{"compound": "a bilayer of α-In2Se3-type In2Te3 (fourfold side down) in AbBcA BcCaB stacking", "system": "sites lettered from the bottom, anions in capitals", "method": "optB86b-vdW", "remark": "not checked against measurements; rough, as the gap is nearly or fully closed; a layer's own planes slip at some shifts, so it may keep its form only by symmetry", "vacuum-aligned VBM (upper-side vacuum) [eV]": -5.597, "vacuum-aligned CBM (top-side vacuum reference) [eV]": -5.564}